DFT results

TiZnAl (P63/mmc, #194), +2% axial strain along [1-100] at fixed cross-section by DFT (PBEsol) => strain energy per atom 4.216 meV/atom, uniaxial stress σ (positive in tension) 4.346 GPa
triclinic CaGe2O5, +2% biaxial strain parallel to (010) by rigid-ion Morse (force field) (remark: doubtful) => strain energy per atom 8.324 meV/atom, average in-plane normal stress (+ tensile, − compressive) 5.486 GPa
Ba2CoB2O6 (R-3m, #166), (0001) in-plane biaxial strain of +3.6%, no out-of-plane cell relaxation by SevenNet-0 (machine-learned potential) => strain energy per atom 29.41 meV/atom, average in-plane normal stress (+ tensile, − compressive) 9.200 GPa
aluminum monoxide (Imm2, #44), -2% biaxial strain parallel to (010) by PET-OMAD-S+D3(BJ) (machine-learned potential) => strain energy per atom 8.884 meV/atom, average in-plane normal stress (+ tensile, − compressive) -4.984 GPa
Nb3Mo2Ru (Cmmm), -0.75% biaxial strain in the (001) plane by PET-OMAD-S (machine-learned potential) => strain energy per atom 2.332 meV/atom, average in-plane normal stress (+ tensile, − compressive) -3.145 GPa
AsTe (Fm-3m, #225), under +1.2% shear between [001] and [110] by DFT-LDA (remark: doubtful: the k-mesh, or the interpolation on it, may be too coarse) => strain energy per atom 0.031 meV/atom, shear stress σs 0.063 GPa
MnTiVO4 (Cm, #8), (010) in-plane biaxial strain of +1.6%, no out-of-plane cell relaxation by DFT (PBEsol) (remark: doubtful) => strain energy per atom 5.973 meV/atom
Hg2Zn2S3Te (R3m, #160), -0.5% biaxial strain parallel to (11-20) by r2SCAN meta-GGA => strain energy per atom 0.314 meV/atom, average in-plane normal stress (+ tensile, − compressive) -0.430 GPa
PdAu2 (C2/m), -3.6% uniaxial strain along [010], other dimensions held by EAM (force field) => strain energy per atom 14.29 meV/atom, uniaxial stress σ (positive in tension) -8.139 GPa
Sb2InSn (P4/mmm, #123), -2% biaxial strain parallel to (001) by HSE06 hybrid DFT (remark: doubtful) => strain energy per atom 12.32 meV/atom
Ba2Pt4GeSb3 (P-4m2), +2.4% biaxial strain in the (110) plane by DFT (PBEsol) => strain energy per atom 9.096 meV/atom, average in-plane normal stress (+ tensile, − compressive) 2.591 GPa
c-titanium disulfide, -2.4% axial strain along [001] at fixed cross-section by r²SCAN-L => strain energy per atom 3.734 meV/atom, uniaxial stress σ (positive in tension) -2.157 GPa
Fe2Pd3Pt2Ni (Amm2, #38), -4.5% axial strain along [010] at fixed cross-section by r2SCAN meta-GGA (remark: doubtful) => strain energy per atom 37.34 meV/atom
Sn3SeTe2 (I4/mmm), +1% uniaxial strain along [001] by PET-MAD-S 1.6 (machine-learned potential) => strain energy per atom 0.973 meV/atom, uniaxial stress σ (positive in tension) 0.984 GPa
AuNi2InSn4 (P-3m1, #164), -0.5% biaxial strain parallel to (11-20) by PET-MAD-S 1.6 (machine-learned potential) => strain energy per atom 0.447 meV/atom, average in-plane normal stress (+ tensile, − compressive) -0.722 GPa
W3MoO12 (I4mm, #107), +2.4% strain applied along the [100] axis by PET-OMAD-S (machine-learned potential) => strain energy per atom 11.10 meV/atom, uniaxial stress σ (positive in tension) 10.57 GPa